SnF3 (Fm-3m): calculated and measured properties

Lattice constant a
- calculated, HSE: 6.18 Å
- calculated, r²SCAN: 8.702 Å
- calculated, GGA-PBEsol: 8.692 Å
- expt.: 8.321 Å (γ, ordered ReO3 type, 497 K, neutron powder diffraction)